With LDA+U, we obtain for tetragonal strontium hafnium tin oxide (Sr<sub>2</sub>HfSnO<sub>6</sub>) [#87] a computed lowest direct band-gap energy E<sub>dir</sub> of 4.191 eV.
With HSE06@PBE, we obtain for monoclinic tantalum niobium oxide (Ta<sub>3</sub>NbO<sub>10</sub>) [#6] a computed lowest direct band-gap energy E<sub>dir</sub> of 4.551 eV.
When unstrained Sr2MgWO6 (I4/m) is measured, the optical gap is 3.6 eV (onset of absorption, approximate). Calculations on Sr2MgWO6 [I4/m] (+2% biaxial strain in the (001) plane) with HSE06@PBE yield a computed lowest direct band-gap energy E<sub>dir</sub> of 4.768 eV.
With GGA-PBEsol, we obtain for orthorhombic yttrium tantalum oxide (Y<sub>3</sub>TaO<sub>7</sub>) [#63] (external pressure of 4 GPa) a computed lowest direct band-gap energy E<sub>dir</sub> of 3.480 eV.
Calculations on thenardite (anhydrous sodium sulfate) [#70] (biaxial ε<sub>∥</sub> = -1.5%, (001) plane) with HSE06@PBE yield a computed lowest direct band-gap energy E<sub>dir</sub> of 7.331 eV.
With GW (G₀W₀@PBE), we obtain for trigonal C5 Si4 Sn1 [#156] (uniaxially strained by +4.5% along [11-20]) a computed lowest direct band-gap energy E<sub>dir</sub> of 3.322 eV.
Calculations on cubic cadmium zinc aluminum oxide (CdZnAl<sub>4</sub>O<sub>8</sub>) [#216] with PBE0 yield a computed lowest direct band-gap energy E<sub>dir</sub> of 5.742 eV.
Calculations on rhombohedral KNbO3 [R3m] (+2% biaxial strain in the (0001) plane, other dimensions held) with SCAN yield a computed lowest direct band-gap energy E<sub>dir</sub> of 3.938 eV.